[r2SCAN] orthorhombic NaCuS2 (201) in Cccm: surface energy = 0.27 J/m²
[r2SCAN+rVV10] tetragonal ZnInAsSe (114) in P-4m2: surface energy = 0.64 J/m²
[r2SCAN] hexagonal CoOs3 (0001) in P-6m2: surface energy = 2.57 J/m²
[r2SCAN+rVV10] orthorhombic Li4SnSe4 (310) in Pnma: surface energy = 0.46 J/m²
[r2SCAN] orthorhombic Hf3Cr2Ga6 (111) in Pmmn: surface energy = 1.73 J/m²
[r2SCAN] tetragonal FeNiPt6 (111) in P4/mmm: surface energy = 1.97 J/m²
[r2SCAN+rVV10] monoclinic TeSe2 (20-1) in C2: surface energy = 0.28 J/m²
[r2SCAN+rVV10] GeSi2As3 in C2/m, (20-1) surface: surface energy = 0.15 J/m²